Within DFT (PBEsol), silicon-site lithium in 3C-SiC in F-43m (net charge: -1, number of unpaired electrons: 2) (remark: rough, as its electronic state depends on the k-points; sensitive to a small gap between the defect's levels) is found to have a k_stretch(Li–C) for the nearest C of 4.0 eV/Å², a k_stretch(Li–C) for the 2nd closest C atom to Li of 3.4 eV/Å² and a Li–C stretching force constant for the 3rd to 4th nearest C atoms of 2.3 eV/Å².